First-principles data

- anatase TiO2:Lu (2 Lu replacing Ti, 1 O vacancy, 16-formula-unit cell), relaxed to zero stress, lowest-energy configuration sampled: PBEsol (remark: the same calculation in r2SCAN+rVV10 missed its lab check; the rutile cell can't hold a distortion that may lower it; these methods wrongly put other TiO2 phases below rutile) ΔE_tot w.r.t. the rutile-type phase -44.8 meV per formula unit
- α-PbO2-type TiO2 with 1 Hf for Ti in 16 formula units, stress-free: PBEsol (remark: the same calculation in r2SCAN+rVV10 missed its lab check; these methods wrongly put other TiO2 phases below rutile; the α-PbO2-type cell's phonons weren't tested) ΔE_tot w.r.t. the rutile-type phase -29.3 meV per formula unit
- TiO2 (anatase, 8 f.u.) with Lu on 1 of the Ti sites and F on 1 of the O sites, relaxed to zero stress, lowest-energy configuration sampled: r2SCAN+rVV10 (remark: this method missed its lab check; these methods wrongly put other TiO2 phases below rutile) ΔE_tot w.r.t. the rutile-type phase -3.2 meV per formula unit
- baddeleyite-type TiO2 with 4 Hf for Ti in 8 formula units, one quasi-random cell, stress-free: PBEsol (remark: not checked against measurements; functionals give different forms of the baddeleyite-type cell; these methods wrongly put other TiO2 phases below rutile; the baddeleyite-type cell's phonons weren't tested) ΔE_tot w.r.t. the rutile-type phase -92.2 meV per formula unit
- anatase TiO2 with 1 Ca for Ti and 1 O vacancy in 8 formula units, lowest arrangement found, stress-free: LDA (remark: the same calculation in r2SCAN+rVV10 missed its lab check; the anatase cell is probably only metastable; these methods wrongly put other TiO2 phases below rutile) ΔE_tot w.r.t. the rutile-type phase -63.7 meV per formula unit
- anatase TiO2 with 1 Mg for Ti and 1 interstitial Mg in 16 formula units, lowest arrangement found, stress-free: LDA (remark: the same calculation in r2SCAN+rVV10 missed its lab check; the rutile cell can't hold a distortion that may lower it; these methods wrongly put other TiO2 phases below rutile) ΔE_tot w.r.t. the rutile-type phase -23.6 meV per formula unit
- α-PbO2-type TiO2 with 5 Sn substituted for Ti per 8 formula units, one quasi-random realization, no residual stress: HSE06 on r2SCAN+rVV10 geometries (remark: the same calculation in r2SCAN+rVV10 missed its lab check; these methods wrongly put other TiO2 phases below rutile; the α-PbO2-type cell's phonons weren't tested) ΔE_tot w.r.t. the rutile-type phase 11.8 meV per formula unit
- brookite TiO2 with 1 Al for Ti and 1 Sb for Ti in 8 formula units, lowest arrangement found, stress-free: LDA (remark: the same calculation in r2SCAN+rVV10 missed its lab check; these methods wrongly put other TiO2 phases below rutile; the brookite cell's phonons weren't tested) ΔE_tot w.r.t. the rutile-type phase 16.6 meV per formula unit
- anatase TiO2:Ca,Ta (1 Ca and 2 Ta at Ti sites, 8-formula-unit cell), relaxed to zero stress, lowest-energy configuration sampled: r2SCAN+rVV10 (remark: this method missed its lab check; these methods wrongly put other TiO2 phases below rutile) ΔE_tot w.r.t. the rutile-type phase -4.7 meV per formula unit
- anatase polymorph of TiO2 doped substitutionally with 1 N (for O) and interstitially with 1 H per 16 formula units, relaxed to zero stress, lowest-energy configuration sampled: LDA (remark: the same calculation in r2SCAN+rVV10 missed its lab check; the rutile cell can't hold a distortion that may lower it; these methods wrongly put other TiO2 phases below rutile) ΔE_tot w.r.t. the rutile-type phase -37.2 meV per formula unit
- anatase TiO2:Al,P (1 Al and 1 P at Ti sites, 16-formula-unit cell), relaxed to zero stress, lowest-energy configuration sampled: HSE06 on r2SCAN+rVV10 geometries (remark: the same calculation in r2SCAN+rVV10 missed its lab check; the rutile cell can't hold a distortion that may lower it; these methods wrongly put other TiO2 phases below rutile) ΔE_tot w.r.t. the rutile-type phase -70.6 meV per formula unit
- TiO2 (anatase, 8 f.u.) with Gd on 1 of the Ti sites and F on 1 of the O sites, relaxed to zero stress, lowest-energy configuration sampled: LDA (remark: the same calculation in r2SCAN+rVV10 missed its lab check; these methods wrongly put other TiO2 phases below rutile) ΔE_tot w.r.t. the rutile-type phase -73.4 meV per formula unit
- Al-doped α-PbO2-type TiO2 (2 Al_Ti + 1 V_O per 8 f.u.), relaxed to zero stress, lowest-energy configuration sampled: r2SCAN+rVV10 (remark: this method missed its lab check; a lower form of the rutile cell exists; a lower form of the α-PbO2-type cell exists; these methods wrongly put other TiO2 phases below rutile; the α-PbO2-type cell's phonons weren't tested) ΔE_tot w.r.t. the rutile-type phase 10.6 meV per formula unit
- α-PbO2-type polymorph of TiO2 with 1 Y-for-Ti and 1 Cl-for-O substitutions in 8 f.u., relaxed to zero stress, lowest-energy configuration sampled: LDA (remark: the same calculation in r2SCAN+rVV10 missed its lab check; the α-PbO2-type cell is partly reconstructed; functionals give different forms of the α-PbO2-type cell; these methods wrongly put other TiO2 phases below rutile; the α-PbO2-type cell's phonons weren't tested) ΔE_tot w.r.t. the rutile-type phase 0.2 meV per formula unit
- baddeleyite-type TiO2 with 6 Zr for Ti in 8 formula units, one quasi-random realization, no residual stress: HSE06 on r2SCAN+rVV10 geometries (remark: not checked against measurements; these methods wrongly put other TiO2 phases below rutile; the baddeleyite-type cell's phonons weren't tested) ΔE_tot w.r.t. the rutile-type phase -63.7 meV per formula unit
- brookite TiO2 with 2 substitutional Al_Ti and 1 V_O in 16 formula units, relaxed to zero stress, lowest-energy configuration sampled: HSE06 on r2SCAN+rVV10 geometries (remark: the same calculation in r2SCAN+rVV10 missed its lab check; these methods wrongly put other TiO2 phases below rutile; the brookite cell's phonons weren't tested) ΔE_tot w.r.t. the rutile-type phase -18.3 meV per formula unit